the transition state of the gas-phase ligand exchange RuF5 + SiH2I2 → RuF4I + SiH2FI, quartet path, step 3 of 3 by ωB97X-D3(BJ) → d(Ru–F) for the bond broken by the reaction 2.18 Å, Mayer bond order for the ruthenium–fluorine bond that undergoes cleavage in the reaction 0.22, d(Si–I) for the bond broken by the reaction 3.91 Å, Mayer bond order for the silicon–iodine bond that undergoes cleavage in the reaction 0.04, ruthenium–iodine distance for the bond that the reaction forms 3.95 Å, MBO of the Ru–I bond that forms in the reaction 0.03